{"compound": "CsCaYCl6", "space_group": "F-43m", "method": "PBE", "cell volume per atom [A^3/atom]": 35}
{"compound": "Sr2MnWO6", "space_group": "I4/m", "lab value": "Sr2MnWO6 (cubic, (NH4)3FeF6 type, Fm-3m): density = 6.59 g/cm³ (calculated from lattice constant)", "method": "r2SCAN+U", "theoretical density [g/cm3]": 6.55, "energy relative to competing phases [meV atom⁻¹]": -38}
{"compound": "LuCd2NbO6", "space_group": "R3", "method": "HSE06", "calculated min. direct gap [eV]": 4.71, "theoretical density [g/cm3]": 7.42, "energy relative to competing phases [meV atom⁻¹]": 27}
{"compound": "TbMnSi2", "space_group": "Cmcm", "method": "PBE", "B0 [GPa]": 120}